[rSCAN] Bi2InAu3 in Cmcm, #63: computed band gap = 0.0 eV
[DFT (LDA)] Ir3Nb2Mg(101) surface in P4/mmm, #123, 11.3 Å thick film (remark: doubtful: it includes the strain energy of another functional's geometry): surface energy = 2.9 J/m2
[DFT-HSE06] Hf2PdNiSi2 in R3m: elastic constant C33 = 286.1 GPa, elastic constant C44 = 76.67 GPa, Poisson's ratio (Hill average) = 0.287, longitudinal speed of sound in a polycrystal = 5.335 km/s, transverse speed of sound in a polycrystal = 2.917 km/s, elastic Debye temperature = 375.7 K
[DFT-r2SCAN] AlMo(100) surface in P4/nmm, #129, 4.8 Å thick film: computed band gap = 0.0 eV
[DFT-r2SCAN] SrZn2F6 in P-31m (remark: doubtful): hole mass (harmonic mean over directions) = 5.000 m_e
[DFT-HSE06] wolframite nickel tungstate, Sb on the W site (Sb_W), 1 of 4 replaced (remark: not the ground state): substitution energy = 5.1 eV
[HISS] AuV5(100) surface in Cmmm, #65, 6.5 Å thick film: density of states within about 0.2 eV of the Fermi level = 0.732 states/eV per atom
[DFT-HSE06] In2AuLa3Mg3 in P31m, #157: density of states within about 0.4 eV of the Fermi level = 0.694 states/eV per atom
[r²SCAN+D3(BJ)] Zr4CO in Pnc2, neutral O interstitial, 24-atom cell: density of states within about 0.4 eV of the Fermi level = 0.595 states/eV per atom
[DFT-PBEsol] PtNi3Nb4Si8 in I-42m, #121: density of states within about 0.4 eV of the Fermi level = 0.549 states/eV per atom, energy of mixing from NbNiSi2 and NbPtSi2 in the P4/nmm structure = -6.147 meV/atom
[r²SCAN+rVV10] SnPb3S4 in P2_1/m, #11: volume = 26 Å³/atom
[DFT-HSE06] Na2CdSTe in P3m1: computed band gap = 2.2 eV
[LAK] α-titanium(III) oxide: computed band gap = 0.0 eV; vs observed: band gap = 0.1 eV (corundum, approximate, low-temperature insulating phase)
[DFT-PBEsol] RhCuSe4 in P2/m, (100) surface, 19.2 Å film: work function = 5.6 eV
[DFT-HSE06] LaScSe2 in R-3m: computed band gap = 0.0 eV
[PET-MAD-S 1.6 (machine-learned potential)] Al3Ru6NbTi2 in P-3m1, #164: volume = 14 Å³/atom
[DFT-HSE06] americium dioxide (AmO2) in Fm-3m, #225, neutral Am monovacancy (V_Am), 24-atom supercell: net spin moment of the cell = 31 μB, largest spin moment on one atom = 4.587 μB
[DFT-PBEsol] SnCd2Pb2S5 in R-3m, #166 (remark: doubtful: the cells may differ in a second way, such as a distortion that only some of them made, so their differences needn't come from the stated change): computed widest gap near the Fermi level = 0.338 eV
[DFT-HSE06] AgBaSi, (11-20) surface slab, film thickness ~11 Å, plane indexed on the ordered lattice, Zn replacing the outermost Ag atoms: work function = 3.1 eV
[r²SCAN+rVV10] Pd5ZnP in P4/mmm, neutral P-on-Zn antisite, 28-atom cell: density of states within about 0.4 eV of the Fermi level = 0.312 states/eV per atom
[LAK] Ni2RhSc3Ge3 in Amm2, #38 (remark: doubtful: it includes the strain energy of another functional's geometry): energy of formation = -0.8 eV/atom
[DFT-HSE06] Cu3Ni3Co4 in P3m1, #156 (remark: doubtful: it includes the strain energy of another functional's geometry): energy of formation = 0.0 eV/atom
[DFT-r2SCAN] ZnAu2Pd9 in P4/mmm, #123: density of states within about 0.4 eV of the Fermi level = 0.975 states/eV per atom
[PET-OMat-S (machine-learned potential)] BiHfMg in P4/nmm, #129: volume = 25 Å³/atom